First-principles data

Calculations on an O atom (bonded to 1 In and 3 Zn; 2.46 Å from the defect) at an O vacancy (charge +2; the missing O was bonded to 4 Zn; nearest metals Zn at 2.0 Å, Zn at 2.4 Å, Zn at 2.8 Å, Zn at 2.8 Å and Zn at 3.1 Å) in amorphous indium-zinc oxide (1:2 In:Zn) with DFT-r2SCAN (remark: such values missed their lab check; a learned potential made the glass; includes a lasting rearrangement of the glass; the sign means little, as η is near 1) yield a C_Q(¹⁷O) of 4.43 MHz and an EFG tensor asymmetry of 0.90.

With DD-r2SCAN + one-dimensional multiphonon theory with HSE06 coupling, we obtain for a defect pair of hydrogen in an interstitial position and lithium on the gallium site in monoclinic gallia (Ga site, CN = 4 (O), d_avg = 1.84 Å, M = 1 μB (q = 0), 0 μB (q = -1)) (remark: the host also self-traps holes; from an extrapolated curve; such values missed their lab check badly, and real capture can be far faster) a hole capture cross section by direct multiphonon emission at 300 K for the defect in charge state -1 of 3.5e-15 cm².